{"compound": "Gd5As2O10F", "space_group": "P1", "method": "r²SCAN shifted to the HSE06 gap", "direct absorption onset at α = 1 μm⁻¹ [eV]": 5.06, "computed absorption edge offset above E_g [eV]": 0.06, "direct absorption onset at α = 10 μm⁻¹ [eV]": 5.16, "direct-transition absorption coefficient α(589 nm) [per μm]": 0.00, "limiting efficiency of a 0.5-micrometre-thick solar cell based on the direct absorption spectrum [%]": 0.0}
{"compound": "HoRbS2", "space_group": "R-3m", "method": "r²SCAN+rVV10 shifted to the HSE06 gap", "remark": "4f levels left out", "direct absorption onset at α = 1 μm⁻¹ [eV]": 3.97, "computed absorption edge offset above E_g [eV]": 0.77, "direct absorption onset at α = 10 μm⁻¹ [eV]": 4.02, "direct-transition absorption coefficient α(589 nm) [per μm]": 0.00, "limiting efficiency of a 0.5-micrometre-thick solar cell based on the direct absorption spectrum [%]": 0.0}
{"compound": "GaCu2LaCa2O7", "space_group": "Ima2", "method": "r²SCAN shifted to the HSE06 gap", "direct absorption onset at α = 1 μm⁻¹ [eV]": 3.02, "computed absorption edge offset above E_g [eV]": 0.30, "direct absorption onset at α = 10 μm⁻¹ [eV]": 3.35, "direct-transition absorption coefficient α(589 nm) [per μm]": 0.00, "limiting efficiency of a 0.5-micrometre-thick solar cell based on the direct absorption spectrum [%]": 3.8}
{"compound": "FrPN2", "space_group": "C2/c", "method": "r²SCAN shifted to the HSE06 gap", "direct absorption onset at α = 1 μm⁻¹ [eV]": 5.19, "computed absorption edge offset above E_g [eV]": 1.11, "direct absorption onset at α = 10 μm⁻¹ [eV]": 6.32, "direct-transition absorption coefficient α(589 nm) [per μm]": 0.00, "limiting efficiency of a 0.5-micrometre-thick solar cell based on the direct absorption spectrum [%]": 0.0}
{"compound": "LuTl2KF6", "space_group": "I4/m", "method": "r²SCAN shifted to the HSE06 gap", "direct absorption onset at α = 1 μm⁻¹ [eV]": 5.38, "computed absorption edge offset above E_g [eV]": 0.02, "direct absorption onset at α = 10 μm⁻¹ [eV]": 6.03, "direct-transition absorption coefficient α(589 nm) [per μm]": 0.00, "limiting efficiency of a 0.5-micrometre-thick solar cell based on the direct absorption spectrum [%]": 0.0}
{"compound": "Y2SrSi3O10", "space_group": "P21/m", "method": "r²SCAN shifted to the HSE06 gap", "direct absorption onset at α = 1 μm⁻¹ [eV]": 6.97, "computed absorption edge offset above E_g [eV]": 0.52, "direct absorption onset at α = 10 μm⁻¹ [eV]": 7.85, "direct-transition absorption coefficient α(589 nm) [per μm]": 0.00, "limiting efficiency of a 0.5-micrometre-thick solar cell based on the direct absorption spectrum [%]": 0.0}
{"compound": "HfKRbS3", "space_group": "C2/c", "method": "r²SCAN+rVV10 shifted to the HSE06 gap", "direct absorption onset at α = 1 μm⁻¹ [eV]": 3.40, "computed absorption edge offset above E_g [eV]": 0.24, "direct absorption onset at α = 10 μm⁻¹ [eV]": 3.59, "direct-transition absorption coefficient α(589 nm) [per μm]": 0.00, "limiting efficiency of a 0.5-micrometre-thick solar cell based on the direct absorption spectrum [%]": 1.6}
{"compound": "MoTm2SbO8", "space_group": "Cmmm", "method": "r²SCAN+U shifted to the HSE06 gap", "remark": "4f levels left out", "direct absorption onset at α = 1 μm⁻¹ [eV]": 3.12, "computed absorption edge offset above E_g [eV]": 0.17, "direct absorption onset at α = 10 μm⁻¹ [eV]": 3.58, "direct-transition absorption coefficient α(589 nm) [per μm]": 0.00, "limiting efficiency of a 0.5-micrometre-thick solar cell based on the direct absorption spectrum [%]": 3.3}
{"compound": "ZrPb3F10", "space_group": "Cmcm", "method": "r²SCAN shifted to the HSE06 gap", "direct absorption onset at α = 1 μm⁻¹ [eV]": 6.26, "computed absorption edge offset above E_g [eV]": 0.12, "direct absorption onset at α = 10 μm⁻¹ [eV]": 6.50, "direct-transition absorption coefficient α(589 nm) [per μm]": 0.00, "limiting efficiency of a 0.5-micrometre-thick solar cell based on the direct absorption spectrum [%]": 0.0}
{"compound": "CaSrH4", "space_group": "Pnma", "method": "r²SCAN shifted to the HSE06 gap", "direct absorption onset at α = 1 μm⁻¹ [eV]": 4.81, "computed absorption edge offset above E_g [eV]": 0.75, "direct absorption onset at α = 10 μm⁻¹ [eV]": 4.93, "direct-transition absorption coefficient α(589 nm) [per μm]": 0.00, "limiting efficiency of a 0.5-micrometre-thick solar cell based on the direct absorption spectrum [%]": 0.0}
{"compound": "Y3Na4AsS8", "space_group": "R-3m", "method": "r²SCAN shifted to the HSE06 gap", "direct absorption onset at α = 1 μm⁻¹ [eV]": 2.96, "computed absorption edge offset above E_g [eV]": 0.22, "direct absorption onset at α = 10 μm⁻¹ [eV]": 3.10, "direct-transition absorption coefficient α(589 nm) [per μm]": 0.00, "limiting efficiency of a 0.5-micrometre-thick solar cell based on the direct absorption spectrum [%]": 4.6}
{"compound": "TlCs2IBr2", "space_group": "I4/mmm", "method": "r²SCAN shifted to the HSE06 gap + SOC", "direct absorption onset at α = 1 μm⁻¹ [eV]": 3.07, "computed absorption edge offset above E_g [eV]": 0.00, "direct absorption onset at α = 10 μm⁻¹ [eV]": 3.64, "direct-transition absorption coefficient α(589 nm) [per μm]": 0.00, "limiting efficiency of a 0.5-micrometre-thick solar cell based on the direct absorption spectrum [%]": 3.8}